Calculated properties

Q: What does transition-state theory on rev-vdW-DF2//r2SCAN+rVV10 (no better than guessing on published processes) give for the initial uptake of (cyclopentadienyl)tris(dimethylamido)hafnium after the inhibitor diethyl sulfide (100 Pa; a layer with a one-molecule gap in each cell wherever it stays) on clean Cu(111) compared with amorphous SiO₂ with an OH density of 4.1 nm⁻² (P_prec = 10 Pa) (remark: this method missed its lab check on sticking probabilities; first steps on ideal surfaces, not a film's selectivity; one patch of a glass that a learned potential made; the slab has a lower form; this approach missed its lab check on selectivity; uptake on Cu(111) is rough)?
A: The base-10 logarithm of the uptake rate on Cu(111) relative to SiO₂ at 150 °C is -1.6, the base-10 logarithm of the uptake rate on Cu(111) relative to SiO₂ at 250 °C is -2.5 and the base-10 logarithm of the uptake rate on Cu(111) relative to SiO₂ at 350 °C is -3.1.